DFT-r2SCAN run on RhCo2Hf3 in P4/mmm finished: size of the spin moment per cobalt atom with spin-orbit interaction included = 1.52 Bohr magnetons, size of the spin moment per rhodium atom with spin-orbit interaction included = 0.27 Bohr magnetons, net μ_spin (SOC) = 2.65 μB per formula unit